{"formula": "orthorhombic Nb₃V₂Cr", "sg": "Cmmm, #65", "case": "+3.6% (001) biaxial strain", "xc": "DFT-PBEsol", "near-Fermi-level density of states (DOS, window half-width ≈ 0.2 eV) [states/eV per atom]": 1.419, "E_strained − E_unstrained [meV per atom]": 28.27, "half-trace of the in-plane stress tensor (compression negative) [GPa]": 8.554}
{"formula": "rhombohedral Lu₃N₂", "sg": "R-3m, #166", "xc": "AM05", "near-Fermi-level density of states (DOS, window half-width ≈ 0.2 eV) [states/eV per atom]": 0.535}
{"formula": "rhombohedral Ca₂IrB", "sg": "R3m, #160", "xc": "mBEEF", "near-Fermi-level density of states (DOS, window half-width ≈ 0.2 eV) [states/eV per atom]": 0.536}
{"formula": "hexagonal BaNi", "sg": "P6₃/mmc, #194", "xc": "DFT-PBEsol", "near-Fermi-level density of states (DOS, window half-width ≈ 0.2 eV) [states/eV per atom]": 0.748}
{"formula": "rhombohedral VB₃", "sg": "R-3m, #166", "case": "keeping the WB₃ lattice", "xc": "r2SCAN+SOC", "near-Fermi-level density of states (DOS, window half-width ≈ 0.2 eV) [states/eV per atom]": 0.435}
{"formula": "tetragonal Ru₄PtAl₅", "sg": "P4/mmm, #123", "case": "keeping the Co₄PtAl₅ lattice", "xc": "WC", "near-Fermi-level density of states (DOS, window half-width ≈ 0.2 eV) [states/eV per atom]": 0.501}
{"formula": "rhombohedral ZnGa", "sg": "R-3m, #166", "xc": "vdW-DF3-opt2", "near-Fermi-level density of states (DOS, window half-width ≈ 0.2 eV) [states/eV per atom]": 0.310, "average Fermi velocity [10⁵ m/s]": 13.69}
{"formula": "hexagonal WPt₅", "sg": "P-62m, #189", "case": "under uniaxial strain of +3% in the [1-100] direction", "xc": "OFR2", "near-Fermi-level density of states (DOS, window half-width ≈ 0.2 eV) [states/eV per atom]": 1.063, "E_strained − E_unstrained [meV per atom]": 9.881, "uniaxial stress (tension positive) [GPa]": 6.503}
{"formula": "orthorhombic ordered Zr₀.₅Ti₀.₅MoN₂", "sg": "Pmmm, #47", "xc": "AM05", "near-Fermi-level density of states (DOS, window half-width ≈ 0.2 eV) [states/eV per atom]": 0.586}
{"formula": "orthorhombic Ti₅Pd", "sg": "Cmmm, #65", "xc": "optB86b-vdW", "near-Fermi-level density of states (DOS, window half-width ≈ 0.2 eV) [states/eV per atom]": 1.370}
{"formula": "trigonal In₂Al₂AsN₃", "sg": "P3m1, #156", "xc": "rev-vdW-DF2", "near-Fermi-level density of states (DOS, window half-width ≈ 0.2 eV) [states/eV per atom]": 0.171}
{"formula": "trigonal SrScZn₂Ga₂", "sg": "P-3m1, #164", "xc": "DFT (LDA)", "near-Fermi-level density of states (DOS, window half-width ≈ 0.2 eV) [states/eV per atom]": 0.414}
{"formula": "CaNi2Si", "sg": "Pmmn", "xc": "DFT-HSE06", "near-Fermi-level density of states (DOS, window half-width ≈ 0.2 eV) [states/eV per atom]": 0.271}
{"formula": "orthorhombic ordered Ta₃Te₁.₅S₀.₅", "sg": "Amm2, #38", "case": "under uniaxial strain of -2% in the [010] direction", "xc": "MGGAC", "near-Fermi-level density of states (DOS, window half-width ≈ 0.2 eV) [states/eV per atom]": 0.558}
{"formula": "Co2MnIn", "sg": "Fm-3m", "xc": "DFT (LDA)", "near-Fermi-level density of states (DOS, window half-width ≈ 0.2 eV) [states/eV per atom]": 0.693, "average Fermi velocity [10⁵ m/s]": 1.990, "spin polarization P close to the Fermi level [%]": 60.79, "largest atomic spin magnetic moment [μB]": 2.684}
{"formula": "LaB2C2", "sg": "I4/mcm", "case": "on the lattice of YB2C2", "xc": "LAK", "near-Fermi-level density of states (DOS, window half-width ≈ 0.2 eV) [states/eV per atom]": 0.151}
{"formula": "tetragonal La₃Ag", "sg": "P4/mmm, #123", "case": "keeping the La₃Cu lattice", "xc": "DFT-HSE06", "near-Fermi-level density of states (DOS, window half-width ≈ 0.2 eV) [states/eV per atom]": 1.141, "average Fermi velocity [10⁵ m/s]": 3.217}
{"formula": "cubic Mo₃Sn", "sg": "Pm-3n, #223", "case": "keeping the Mo₃Al lattice", "xc": "DFT-r2SCAN", "near-Fermi-level density of states (DOS, window half-width ≈ 0.2 eV) [states/eV per atom]": 0.520}
{"formula": "CuInSb", "sg": "P4/nmm", "case": "on the lattice of AuInSb", "xc": "rSCAN", "near-Fermi-level density of states (DOS, window half-width ≈ 0.2 eV) [states/eV per atom]": 0.475}
{"formula": "trigonal PdCuSb₂", "sg": "P-3m1, #164", "xc": "rSCAN", "near-Fermi-level density of states (DOS, window half-width ≈ 0.2 eV) [states/eV per atom]": 0.373, "average Fermi velocity [10⁵ m/s]": 8.095}
{"formula": "tetragonal BaMgPt₂Zn", "sg": "I-4m2, #119", "xc": "DFT-PBEsol", "near-Fermi-level density of states (DOS, window half-width ≈ 0.2 eV) [states/eV per atom]": 0.358, "shear modulus (VRH average) [GPa]": 27.94, "modulus of elasticity (Hill average) [GPa]": 75.18, "elastic stiffness c11 [GPa]": 110.9, "elastic stiffness c12 [GPa]": 50.00, "elastic stiffness c13 [GPa]": 73.42}
{"formula": "Pb3Ge5", "sg": "R3m", "case": "on the lattice of Sn3Ge5", "xc": "DFT-PBEsol", "near-Fermi-level density of states (DOS, window half-width ≈ 0.2 eV) [states/eV per atom]": 0.251}
{"formula": "V2AlC MAX phase", "sg": "P63/mmc", "case": "-1.5% biaxial strain in the (11-20) plane", "xc": "DFT-r2SCAN", "near-Fermi-level density of states (DOS, window half-width ≈ 0.2 eV) [states/eV per atom]": 0.529, "E_strained − E_unstrained [meV per atom]": 6.932, "half-trace of the in-plane stress tensor (compression negative) [GPa]": -6.331}
{"formula": "PdPtH6", "sg": "R-3", "xc": "DFT-HSE06", "near-Fermi-level density of states (DOS, window half-width ≈ 0.2 eV) [states/eV per atom]": 0.107, "shear modulus (VRH average) [GPa]": 18.61, "modulus of elasticity (Hill average) [GPa]": 45.43, "elastic stiffness c11 [GPa]": 47.84, "elastic stiffness c12 [GPa]": 8.04, "elastic stiffness c13 [GPa]": 18.65}